First-principles data

Formula  Space group  System  Functional  Electronic DOS in a window of about ±0.2 eV centered on the Fermi energy [states/eV per atom]
Cu₂STe  P4mm  sheet, 2 layers thick  rev-vdW-DF2  0.665
(0001) Pt₈Ag surface  P3̄1m  thickness t = 6.8 Å  MS1  2.139
(010) CaMg₂Rh surface  Pnma  thickness t = 3.9 Å  HISS  0.351
(001) ScZr₄N₄ surface  I4/m  thickness t = 9.1 Å  r2SCAN+SOC  0.456